DFT results

We ran r²SCAN on As1 Si1 Te2 Zr2 (#115) and found that its calculated density is 6.19 g/cc, its formation energy with respect to competing phases is 25 meV atom⁻¹, its E_coh per atom is 4.87 eV per atom and its total density of states (TDOS) at EF is 0.23 per eV per atom. We ran r2SCAN+rVV10 on RhCu2 (P-3m1) and found that its calculated density is 10.37 g/cc, its formation energy with respect to competing phases is 41 meV atom⁻¹, its E_coh per atom is 4.65 eV per atom and its total density of states (TDOS) at EF is 0.54 per eV per atom. We ran r²SCAN on As1 Nb1 Ni1 (#62) and found that its calculated density is 8.88 g/cc, its formation energy with respect to competing phases is -18 meV atom⁻¹, its E_coh per atom is 5.23 eV per atom and its total density of states (TDOS) at EF is 0.15 per eV per atom. We ran r²SCAN on Be2 Ca1 N2 (#140) and found that its calculated density is 2.73 g/cc, its formation energy with respect to competing phases is -92 meV atom⁻¹ and its E_coh per atom is 5.13 eV per atom. We ran r2SCAN0 on PtSi29N40 (P1) and found that its calculated density is 3.61 g/cc and its formation energy with respect to competing phases is 86 meV atom⁻¹. When Ba1 P1 Ru1 (#129) is calculated with r²SCAN, the calculated density is 5.43 g/cc, the formation energy with respect to competing phases is -16 meV atom⁻¹, the E_coh per atom is 4.89 eV per atom and the total density of states (TDOS) at EF is 0.58 per eV per atom. We ran r²SCAN on Mn1 Pd15 Se32 (#2) and found that its calculated density is 6.88 g/cc, its formation energy with respect to competing phases is 19 meV atom⁻¹ and its E_coh per atom is 3.36 eV per atom. When As2 Ba2 O8 Sr1 (#166) is calculated with r²SCAN, the calculated density is 5.34 g/cc, the formation energy with respect to competing phases is 9 meV atom⁻¹ and the E_coh per atom is 5.15 eV per atom. We ran r2SCANh on YScSe2 (R-3m) and found that its calculated density is 5.51 g/cc and its formation energy with respect to competing phases is 29 meV atom⁻¹. We ran r²SCAN on Ga3 La1 Mg1 (#119) and found that its calculated density is 5.84 g/cc, its formation energy with respect to competing phases is 5 meV atom⁻¹, its E_coh per atom is 3.40 eV per atom and its total density of states (TDOS) at EF is 0.46 per eV per atom. When Al1 Ga3 Hf2 (#65) is calculated with r²SCAN, the calculated density is 9.54 g/cc, the formation energy with respect to competing phases is 26 meV atom⁻¹, the E_coh per atom is 4.62 eV per atom and the total density of states (TDOS) at EF is 0.29 per eV per atom. When Ga2 Se1 Si1 (#122) is calculated with r²SCAN, the calculated density is 4.42 g/cc, the formation energy with respect to competing phases is 37 meV atom⁻¹ and the E_coh per atom is 3.53 eV per atom. We ran r2SCAN+rVV10 on Cd1 Mg4 Te5 (#82) and found that its calculated density is 4.19 g/cc, its formation energy with respect to competing phases is 2 meV atom⁻¹ and its E_coh per atom is 3.04 eV per atom. When Zn2FeInTi2(PO4)6 (R3) is calculated with r2SCAN+U, the calculated density is 3.63 g/cc and the formation energy with respect to competing phases is 25 meV atom⁻¹. When Ba24 O72 Pt3 Ti20 Zr1 (#156) is calculated with r²SCAN, the calculated density is 6.27 g/cc, the formation energy with respect to competing phases is 6 meV atom⁻¹ and the E_coh per atom is 6.29 eV per atom. We ran r2SCAN+rVV10 on Cl1 S1 Sr1 (#71) and found that its calculated density is 3.17 g/cc, its formation energy with respect to competing phases is 18 meV atom⁻¹ and its E_coh per atom is 4.39 eV per atom. We ran r2SCAN0 on Hf7 O16 Ti1 (#225) and found that its calculated density is 10.28 g/cc and its formation energy with respect to competing phases is 117 meV atom⁻¹. When S2 Te1 Zn3 (#36) is calculated with r²SCAN, the calculated density is 4.82 g/cc, the formation energy with respect to competing phases is 37 meV atom⁻¹ and the E_coh per atom is 2.91 eV per atom. When rock-salt ZrC (Fm-3m) (no spin) is calculated with r²SCAN, the calculated density is 6.55 g/cc, the E_coh per atom is 7.65 eV per atom and the total density of states (TDOS) at EF is 0.129 per eV per atom. Experimentally, ZrC (Fm-3m) has a density of 6.7 g/cm³ (theoretical density). Experimentally, ZrC (NaCl-type, Fm-3m) has a cohesive energy of 7.86 eV per atom. When O4 Pb1 Sn1 (#13) is calculated with r²SCAN, the calculated density is 8.43 g/cc, the formation energy with respect to competing phases is 15 meV atom⁻¹ and the E_coh per atom is 4.27 eV per atom. We ran r²SCAN on Ga3 Ni4 Zn1 (#146) and found that its calculated density is 8.69 g/cc, its formation energy with respect to competing phases is 48 meV atom⁻¹, its E_coh per atom is 3.90 eV per atom and its total density of states (TDOS) at EF is 0.58 per eV per atom. We ran r2SCAN+rVV10 on As1 Bi3 S3 (#11) and found that its calculated density is 6.99 g/cc, its formation energy with respect to competing phases is 66 meV atom⁻¹ and its E_coh per atom is 3.12 eV per atom. When Cu1 Rh6 Ti5 (#71) is calculated with r²SCAN, the calculated density is 8.85 g/cc, the formation energy with respect to competing phases is 15 meV atom⁻¹, the E_coh per atom is 5.75 eV per atom and the total density of states (TDOS) at EF is 0.72 per eV per atom. We ran r²SCAN on Au7 Ba4 F32 Sc1 (#1) and found that its calculated density is 5.81 g/cc, its formation energy with respect to competing phases is 23 meV atom⁻¹ and its E_coh per atom is 3.81 eV per atom. When potassium nonachlorodimolybdate(III) (K3Mo2Cl9) (#176) is calculated with r2SCAN+U+rVV10, the calculated density is 2.81 g/cc and the formation energy with respect to competing phases is 16 meV atom⁻¹. We ran r2SCAN+rVV10 on Ga1 La1 Ni1 (#14) and found that its calculated density is 7.25 g/cc, its formation energy with respect to competing phases is -42 meV atom⁻¹, its E_coh per atom is 4.67 eV per atom and its total density of states (TDOS) at EF is 0.46 per eV per atom. We ran r²SCAN on monoclinic niobium ditelluride and found that its calculated density is 6.96 g/cc, its formation energy with respect to competing phases is 7 meV atom⁻¹, its E_coh per atom is 4.19 eV per atom and its total density of states (TDOS) at EF is 0.39 per eV per atom. In the lab, it shows a density of 7.6 g/cm³. When As2 Ca2 Cd1 (#8) is calculated with r2SCAN+rVV10, the calculated density is 4.61 g/cc, the formation energy with respect to competing phases is -48 meV atom⁻¹ and the E_coh per atom is 3.50 eV per atom. When Ga1 O4 Sc1 Zn1 (#160) is calculated with r²SCAN, the calculated density is 5.14 g/cc, the formation energy with respect to competing phases is 36 meV atom⁻¹ and the E_coh per atom is 5.40 eV per atom. When Ru2 Si1 (#62) is calculated with r²SCAN, the calculated density is 9.81 g/cc, the formation energy with respect to competing phases is 39 meV atom⁻¹, the E_coh per atom is 6.15 eV per atom and the total density of states (TDOS) at EF is 0.73 per eV per atom. Experiment gives Ru2 Si1 (Pnma) a density of 9.749 g/cm³ (X-ray). When Mg1 O6 Ti1 Tm2 (#14) is calculated with r²SCAN, the calculated density is 7.68 g/cc and the formation energy with respect to competing phases is -2 meV atom⁻¹. When Ag1 O6 Ta1 W1 (#46) is calculated with r2SCAN+U, the calculated density is 6.79 g/cc and the formation energy with respect to competing phases is 37 meV atom⁻¹.